[DFT-r2SCAN] Y₃Pd₂In₄ (space group P6̄, hexagonal): unscreened Drude plasma energy = 3.10 eV, lowest unscreened intraband plasma energy over electric-field directions = 1.83 eV, lowest plasmon energy ħω_pl = 12.72 eV, absorptance averaged over the solar spectrum in the opaque limit = 44 %, VLT (10 nm film) = 22 %, hyperbolic bandwidth = 0.14 eV
[DFT-r2SCAN] ScAg₂Zn (space group I4̄m2, tetragonal): unscreened Drude plasma energy = 5.23 eV, lowest unscreened intraband plasma energy over electric-field directions = 4.14 eV, lowest plasmon energy ħω_pl = 11.36 eV, negative of the ratio of the real to the imaginary part of the permittivity at 633 nm = 0.45, absorptance averaged over the solar spectrum in the opaque limit = 38 %, VLT (10 nm film) = 40 %
[DFT-r2SCAN] BaZnGe (space group P6₃/mmc, hexagonal): unscreened Drude plasma energy = 1.87 eV, lowest unscreened intraband plasma energy over electric-field directions = 1.14 eV, lowest plasmon energy ħω_pl = 10.65 eV, absorptance averaged over the solar spectrum in the opaque limit = 57 %, VLT (10 nm film) = 40 %, hyperbolic bandwidth = 0.00 eV
[DFT-r2SCAN] Ag₅Sb (space group Amm2, orthorhombic): unscreened Drude plasma energy = 6.32 eV, lowest unscreened intraband plasma energy over electric-field directions = 5.86 eV, lowest plasmon energy ħω_pl = 9.37 eV, negative of the ratio of the real to the imaginary part of the permittivity at 633 nm = 1.0, absorptance averaged over the solar spectrum in the opaque limit = 25 %, VLT (10 nm film) = 29 %
[DFT-r2SCAN] Zr₆AlP₂ (space group P6̄2m, hexagonal): unscreened Drude plasma energy = 2.31 eV, lowest unscreened intraband plasma energy over electric-field directions = 1.76 eV, lowest plasmon energy ħω_pl = 17.87 eV, negative of the ratio of the real to the imaginary part of the permittivity at 633 nm = 0.25, absorptance averaged over the solar spectrum in the opaque limit = 44 %, VLT (10 nm film) = 26 %
[DFT-r2SCAN] SrCu₉Al₄ (space group I4/mcm, tetragonal): unscreened Drude plasma energy = 4.45 eV, lowest unscreened intraband plasma energy over electric-field directions = 4.00 eV, lowest plasmon energy ħω_pl = 13.47 eV, negative of the ratio of the real to the imaginary part of the permittivity at 633 nm = 0.91, absorptance averaged over the solar spectrum in the opaque limit = 28 %, VLT (10 nm film) = 35 %
[DFT-r2SCAN] Ta₅Ru₆Ga (space group Immm, orthorhombic): unscreened Drude plasma energy = 3.74 eV, lowest unscreened intraband plasma energy over electric-field directions = 2.37 eV, lowest plasmon energy ħω_pl = 16.06 eV, absorptance averaged over the solar spectrum in the opaque limit = 44 %, VLT (10 nm film) = 16 %, hyperbolic bandwidth = 0.00 eV
[DFT-r2SCAN] Cu6Au5Ga (space group Cmmm): unscreened Drude plasma energy = 7.68 eV, lowest unscreened intraband plasma energy over electric-field directions = 7.24 eV, negative of the ratio of the real to the imaginary part of the permittivity at 633 nm = 2.1, absorptance averaged over the solar spectrum in the opaque limit = 20 %, VLT (10 nm film) = 44 %, hyperbolic bandwidth = 0.00 eV
[DFT-r2SCAN] Mg₆GaSi (space group Amm2, orthorhombic): unscreened Drude plasma energy = 5.50 eV, lowest unscreened intraband plasma energy over electric-field directions = 4.90 eV, lowest plasmon energy ħω_pl = 12.67 eV, negative of the ratio of the real to the imaginary part of the permittivity at 633 nm = 0.45, absorptance averaged over the solar spectrum in the opaque limit = 27 %, VLT (10 nm film) = 13 %
[DFT-r2SCAN] Ca2IrPtN (space group P4/mmm): unscreened Drude plasma energy = 4.41 eV, lowest unscreened intraband plasma energy over electric-field directions = 2.14 eV, lowest plasmon energy ħω_pl = 5.47 eV, negative of the ratio of the real to the imaginary part of the permittivity at 633 nm = 0.55, absorptance averaged over the solar spectrum in the opaque limit = 36 %, VLT (10 nm film) = 34 %
[DFT-r2SCAN] Sr₃MgAl (space group Cmcm, orthorhombic): unscreened Drude plasma energy = 2.45 eV, lowest unscreened intraband plasma energy over electric-field directions = 2.36 eV, lowest plasmon energy ħω_pl = 9.26 eV, negative of the ratio of the real to the imaginary part of the permittivity at 633 nm = 0.72, absorptance averaged over the solar spectrum in the opaque limit = 38 %, VLT (10 nm film) = 43 %
[DFT-r2SCAN] LuPtAs (space group P6₃/mmc, hexagonal): unscreened Drude plasma energy = 3.44 eV, lowest unscreened intraband plasma energy over electric-field directions = 2.78 eV, lowest plasmon energy ħω_pl = 15.28 eV, absorptance averaged over the solar spectrum in the opaque limit = 51 %, VLT (10 nm film) = 35 %, hyperbolic bandwidth = 0.12 eV
[DFT-r2SCAN] Y₄RhSe₃ (space group Cmmm, orthorhombic): unscreened Drude plasma energy = 2.93 eV, lowest unscreened intraband plasma energy over electric-field directions = 2.62 eV, lowest plasmon energy ħω_pl = 1.72 eV, spectral width of the transmission window above the plasmon = 0.00 eV, absorptance averaged over the solar spectrum in the opaque limit = 59 %, VLT (10 nm film) = 48 %
[r2SCAN+rVV10] Sr₂Pd₄SnBi₃ (space group P4̄m2, tetragonal): unscreened Drude plasma energy = 4.33 eV, lowest unscreened intraband plasma energy over electric-field directions = 2.98 eV, lowest plasmon energy ħω_pl = 11.11 eV, negative of the ratio of the real to the imaginary part of the permittivity at 633 nm = 0.95, absorptance averaged over the solar spectrum in the opaque limit = 39 %, VLT (10 nm film) = 56 %
[DFT-r2SCAN] Cu₆ZnO₈ (space group Fm3̄m, cubic): unscreened Drude plasma energy = 1.54 eV, absorptance averaged over the solar spectrum in the opaque limit = 70 %, VLT (10 nm film) = 54 %, average interband contribution to Im(ε) in the 800–2500 nm range = 8.9
[r2SCAN+U] Li₄Cu₃AcF₁₂ (space group Im3̄, cubic): unscreened Drude plasma energy = 0.15 eV, lowest plasmon energy ħω_pl = 21.98 eV, interband absorption onset energy = 8.92 eV, absorptance averaged over the solar spectrum in the opaque limit = 94 %, VLT (10 nm film) = 99 %, average interband contribution to Im(ε) in the 800–2500 nm range = 0.00